First-principles data

[r²SCAN+rVV10] cluster of 3 Co atoms on the bare monoclinic WO3(001) surface, lowest heaped or upright form (remark: an atom lies within the surface): min. d(Co–Co), intracluster = 2.30 Å, d_min(O_surf) = 1.94 Å, sum of the Bader charges of the cluster atoms = 1.67 e, net Hirshfeld spin moment of the cluster = 6.9 Bohr magnetons, cluster/support interaction energy with the isolated cluster kept at its adsorbed geometry (positive for attraction) = 6.04 eV
[PBEsol on HSE06 geometries] rutile TiO2, substitutional Mo on the Ti site (Mo_Ti), charge -1, spin 3/2, about D2h symmetry, nucleus: Ti with 6 O at 1.92 to 2.00 Å, 3.56 Å from the atom with the most spin, mean of 4 alike (remark: hardly checked against measurements for such a metal; the orbital term is left out, and may be large): ⁴⁷Ti anisotropic hyperfine coupling b (A∥ = a + 2b) = -0.34 MHz
[r²SCAN on HSE06 geometries] zinc-blende InP in F-43m, As on In's site, charge +1, spin 1/2, about Td symmetry, nucleus: P with 4 In at 2.56 to 2.57 Å, 4.23 Å from the atom with the most spin, mean of 12 alike (remark: the isotropic part lacks core polarization): isotropic ³¹P hyperfine coupling constant = 21.4 MHz, ³¹P dipolar HFC A_dip (A∥ = A_iso + 2A_dip) = 3.52 MHz
[HSE06] cubic Y2O3 in Ia-3, N–H defect pair (N_O–H_i), charge +1, spin 1/2, about C1 symmetry, nucleus: O with 4 Y at 2.25 to 2.34 Å, 3.02 Å from the atom with the most spin (remark: this charge is never the stable one): smallest-magnitude principal value of the ¹⁷O hyperfine tensor = 0.40 MHz, oxygen-17 hyperfine interaction tensor eigenvalue with the middle absolute value = 0.49 MHz, oxygen-17 hyperfine interaction tensor eigenvalue farthest from zero = -8.15 MHz, core spin-polarisation contribution to A_iso(¹⁷O) = 2.22 MHz
[HSE06] zircon (ZrSiO4), F–H defect pair (F_O–H_i), charge -1, spin 1/2, about C1 symmetry, nucleus: O with 1 Si at 1.61 Å and 2 Zr at 2.19 Å, 2.19 Å from the atom with the most spin, the higher in isotropic coupling's size of 2 such (remark: the sign means little, as η is near 1): eQV_zz/h at the ¹⁷O nucleus = 2.81 MHz, EFG asymmetry parameter η = 0.98
[r²SCAN] H_i in a-In-Sn-Zn-O (In:Sn:Zn = 3:1:2), charge -1, with H bonded to In at 1.83 Å, In at 1.88 Å, and 2.45 Å from the nearest O (remark: a learned potential made the glass; this method's wavenumbers just missed their lab check): harmonic ν_max of H = 1543 cm-1, q_Bader(H) = -0.40 e
[rev-vdW-DF2//r²SCAN+rVV10] initially bare Ta(110), after adsorbing 13.0 O per nm², removal of one surface atom as TaO2(g), 0.92 nm² cell (remark: not checked against measurements; an upper bound): energy required for removal at the least strongly held site found, any ligands being taken from the surface = 7.51 eV
[DD-r²SCAN] alpha-Al2O3 in R-3c, Ge–O defect pair (Ge_Al–O_i), in its lowest form at each charge (remark: not checked against measurements): lowest diagonal component of the elastic dipole tensor in its principal axes, for charge state -3 and a Fermi level at the valence band edge (positive if it swells the crystal) = 19.6 eV, middle eigenvalue of the elastic dipole tensor, charge state -3, EF at the valence band maximum (positive for lattice expansion) = 52.0 eV, maximum eigenvalue of the elastic dipole tensor Pij for q = -3 and EF = E_VBM (positive = expansive) = 57.5 eV
[r²SCAN] Ni-Al compound NiAl in Pm-3m, substitutional La on the Ni site (La_Ni) (remark: not checked against measurements; may not be converged with the cell's size): dissolution energy of La with elemental bulk La and Ni as reference states = 6.20 eV
[ωB97M-V/C-PCM//B3LYP-D4] Si–N hydrolysis at Si(NH2)2-NH in cyclic Si(NH2)2NH(SiH2NH) (silicon nitride cluster model, aq, H3PO4-assisted), 3 further explicit waters, etchant at 1 mol/L, associative path (remark: this method missed its lab check; the change with temperature is unreliable; ωB97M-V's Si-N barriers are far below those from measured etch rates): log10 of the Eyring rate constant per bond (s⁻¹) at 80 °C and 1 M etchant = 8.5, log10 of the Eyring rate constant per bond (s⁻¹) at 160 °C and 1 M etchant = 7.3
[r²SCAN with a full core hole] indium zinc oxide (amorphous, 1 In per 5 Zn), O atom (of a hydroxyl; neighbours Zn at 2.00 Å (which has 5 O), Zn at 2.00 Å (4 O), Zn at 2.02 Å (4 O); H at 1.022 Å; 1.02 Å from the defect) at interstitial H (charge +1; as a hydroxyl; nearest metals Zn at 2.4 Å, Zn at 2.4 Å, Zn at 2.4 Å, Zn at 2.5 Å and Zn at 2.5 Å), 1 eV broadening, energy scale calibrated to ZnO's measured peak (remark: such values missed their lab check; a learned potential made the glass): leading-edge position of the O K-edge XAS at σ_abs = 0.25 Mb = 533.72 eV, O K-edge absorption centroid position in the 528–548 eV window = 539.81 eV, O K-edge NEXAFS peak energy (sole peak) = 540.1 eV
[HSE06] a Ga vacancy with added H near the interface of Al2O3 on GaN(0001), 0.8 Å into the GaN from interface 1, the Ga face, (0001), of GaN against Al2O3 (remark: one site in one model; shallow levels aren't counted; includes a wider rearrangement of the stack): equilibrium trap charge state with the Fermi level at Ev of GaN = 4 e, stable charge q at the GaN conduction-band edge Fermi level position = -2 e
[r²SCAN with half a core hole] amorphous Ga-Zn oxide (Ga:Zn = 5:1), O atom (neighbours Ga at 1.85 Å (which has 4 O), Ga at 1.87 Å (4 O), Ga at 2.03 Å (4 O); 2.97 Å from the defect) at an O vacancy (charge +2; the missing O was bonded to 3 Ga and 1 Zn; nearest metals Ga at 1.9 Å, Zn at 2.4 Å, Ga at 2.4 Å, Ga at 2.5 Å and Ga at 3.2 Å) (remark: such values missed their lab check; a learned potential made the glass): shift in the O K-edge absorption threshold with respect to the same atom without the defect = 0.32 eV, O K-edge XAS centroid shift vs. the same atom in the defect-free structure = 0.62 eV
[r²SCAN with a full core hole] gallium zinc oxide (amorphous, 1 Ga per 1 Zn), O atom (neighbours Ga at 1.84 Å (which has 4 O), Zn at 1.93 Å (4 O), Zn at 2.12 Å (4 O), Zn at 2.20 Å (4 O)), defect-free, quenched sample 8, 1 eV broadening, energy scale calibrated to ZnO's measured peak (remark: not checked against measurements; a learned potential made the glass): O K-edge absorption cross section at the 1st of 2 peaks = 1.39 Mb, maximum cross-section σ_max of O K-edge absorption peak 2 of 2 = 0.43 Mb
[r²SCAN+rVV10] a single Ni adatom on Cu(111) under 1.5% of biaxial compression (remark: this method missed its lab check on metal adatoms; functionals disagree on its spin): adsorption energy referenced to the isolated gas-phase atom (negative if bound) = -3.125 eV
[rev-vdW-DF2] TiCl4* on Al-terminated Al3Ti(110) precovered by CH3* at 7.1 nm⁻², 1.4 nm² cell (remark: the layer has a lower arrangement that the search missed; the layer is metastable; a rough estimate, and no saddle): energy barrier for the molecule to penetrate the adlayer, relative to the gas phase = 0.60 eV
[ωB97M-V//ωB97X-D3(BJ)] bimolecular gas-phase exchange MoO2Cl2 + SiF4 → MoO2ClF + SiClF3 (remark: not checked against measurements): enthalpy of the singlet transition state relative to the separated reactants at 298 K = 97.4 kJ/mol
[HSE06 on r²SCAN geometries] F-43m AlAs host with sulfur incorporated at 3.12% of the arsenic lattice positions (6.8×10²⁰ cm⁻³), periodic array of neutral dopants, at the undoped r2SCAN lattice, no spin-orbit coupling (remark: not checked against measurements): free electrons per dopant = 1, calculated host Eg without dopants = 2.086 eV
[r²SCAN] hexagonal SiC (4H, P6₃mc) with 3.0×10²¹ S atoms/cm³ occupying 6.25% of the Si positions, periodic array of neutral dopants, site beside 4 C (quasi-cubic), at the undoped r2SCAN lattice, site symmetry m, no spin-orbit coupling (remark: not checked against measurements): calculated host Eg without dopants = 2.605 eV
[HSE06 on r²SCAN geometries] amorphous In-Ga oxide (In:Ga = 1:5), Ga atom (bonded to 4 O; 3.84 Å from the defect) at an O vacancy (charge 0; the missing O was bonded to 2 In and 2 Ga; nearest metals Ga at 1.0 Å, Ga at 2.2 Å, In at 2.2 Å, In at 2.8 Å and Ga at 3.2 Å) (remark: such values missed their lab check; a learned potential made the glass; the sign means little, as η is near 1): C_Q(⁷¹Ga) = 22.2 MHz
[r²SCAN] polar orthorhombic (Pca21) ZrO2 with La on 9.38% of the cation sites and V on 9.38% of the cation sites, stress-free, one quasi-random Zr26La3V3O64 cell, uniform polarization reversal with the polar and spacer layers swapping roles (remark: not checked against measurements; the polar phase is strongly distorted): polarisation switching barrier = 29.2 meV per formula unit, energy of the polarization-reversed state with respect to the starting state, for a fixed dopant arrangement = 18.6 meV per formula unit, spontaneous polarization Ps (half the switched charge along c) = 38.1 μC/cm²
[LAK on r²SCAN geometries] amorphous In-Ga oxide (In:Ga = 3:1), O atom (bonded to 3 In and 1 Ga; 3.21 Å from the defect) at an O vacancy (charge +2; the missing O was bonded to 3 In; nearest metals In at 2.4 Å, In at 2.6 Å, In at 2.8 Å, In at 2.8 Å and Ga at 2.9 Å) (remark: such values missed their lab check; a learned potential made the glass): ¹⁷O QCC (C_Q) = -2.07 MHz
[PBEsol] BAs in F-43m, in uniaxial strain normal to (100), lateral lattice held: true stress at 36% elongation = 48.8 GPa, true stress at 39% elongation = 47.3 GPa
[binary-encounter-Bethe (BEB) theory on G0W0 levels//ωB97X-D3(BJ)] gaseous SF5, name: sulfur pentafluoride (remark: not checked against measurements): electron-impact TICS at 100 eV = 8.33 Å², electron-impact TICS at 200 eV = 7.80 Å², electron-impact TICS at 500 eV = 5.23 Å², electron-impact TICS at 1000 eV = 3.35 Å²
[PBE0-D3(BJ)//ωB97X-D3(BJ)] dissociative attachment process e + AsH2(NiPr2) → H + AsH(NiPr2)⁻ in the gas phase (remark: not checked against measurements): thermodynamic threshold (T = 0 K) = 1.85 eV
[r²SCAN on HSE06 geometries] hafnium zirconium oxide HfZrO4 in Pc, Ta–O defect pair (Ta_Hf–O_i), polar orthorhombic phase, Hf and Zr in alternate (001) planes, charge -2, spin 1/2, about C1 symmetry, nucleus: O with 1 Ta at 2.00 Å, 1 Zr at 2.10 Å, 2 Hf at 2.13 to 2.76 Å and 1 O at 2.27 Å, part of the defect, 2.0 Å from the atom with the most spin (remark: in a test radical the isotropic part was over 25% off the all-electron value): ¹⁷O hyperfine coupling (Axx + Ayy + Azz)/3 = -0.88 MHz, ¹⁷O dipolar hyperfine coupling T (A∥ = a_iso + 2T) = -3.81 MHz
[r²SCAN] Ga2O3 with an amorphous structure, O atom (bonded to 3 Ga; 3.60 Å from the defect) at interstitial H (charge -1; as H on metal; nearest metals Ga at 1.6 Å, Ga at 2.0 Å, Ga at 2.7 Å, Ga at 2.9 Å and Ga at 2.9 Å) (remark: not checked against measurements; a learned potential made the glass; usually not the lowest form at this charge; without the cell's charged background, about 0.2 eV higher per unit of positive charge; with the core hole its sign may differ): O 1s binding energy shift without final-state effects, relative to the O average in the defect-free film = -0.31 eV, initial-state O 1s core-level shift (CLS) from the same atom's binding energy in the pristine structure = -0.21 eV
[r²SCAN+rVV10] β-Si3N4(0001) surface terminated with 6.0 NH2 and 6.0 NH per nm², gain peak (mostly the N-H stretch of hydrogen-bonded NH bonded to two Si) in the infrared difference spectrum (after less before, reacting groups only, field normal to the surface, 20 cm-1 line width) of the step Ru(chd)(CO)3 → Ru(chd)(CO)2* + CO (chd = 1,3-cyclohexadiene), 1.5 nm² cell (remark: such values missed their lab check in r2SCAN+rVV10; the product may have lower forms): harmonic vibrational wavenumber ν̃ = 3510 cm-1
[r²SCAN+rVV10] polar Pca2₁ HfO2 containing Be on 3.12% of cation sites together with compensating O-site vacancies on 1.56% of O sites, (111) film at 0% biaxial strain, one quasi-random Hf31BeO63 cell, lowest unconstrained path found for polarization reversal in 32 formula units (remark: not checked against measurements): polarisation switching barrier = 48.2 meV per formula unit
[LC-ωPBE-D3(BJ)/SMD//B3LYP-D4] Si–N bond scission by aqueous HF/HCl in the SiN_x model cluster Si(NH2)2(OH)-N(SiH3)2, 3 further explicit waters, etchant at 1 mol/L, its parts already together, associative path (remark: this method missed its lab check): ΔG for forming the fourth intermediate, an adduct, from the isolated reactants at 25 °C = -72.3 kJ/mol, Gibbs free energy of TS5 (H transfer) relative to the separated reactants at 25 °C = -49.3 kJ/mol, relative Gibbs energy of intermediate 5 (adduct, 25 °C, separated reactants = 0) = -104.8 kJ/mol, ΔG(TS6, Si–N cleavage) vs. separated reactants at 25 °C = -81.9 kJ/mol, ΔGPC relative to isolated reactants (T = 25 °C) = -133.8 kJ/mol
[DD-r²SCAN] Ge, S-vacancy complex (S_Ge–v_Ge), net spin 1 μB at charge -1 and 0 μB at charge -2 (remark: less sure for a partly filled level; depends on the cell's size; such values missed their lab check): photon energy of vertical emission on electron capture at charge -1, if radiative = 0.20 eV, E_opt (vertical), electron photoionization to the conduction band from charge -2 = 0.31 eV, vertical PL energy, valence band hole captured by the defect at q = -2 = 0.39 eV, vertical photoionisation energy for hole release from charge state -1 = 0.50 eV
[r²SCAN] ferroelectric LiTaO3 in R3c, substitutional Ce on the Ta site (Ce_Ta): distance between Ce and its nearest neighbor O in the -2 charge state = 2.20 Å, off-center distance of the Ce dopant, charge state -2 = 0.11 Å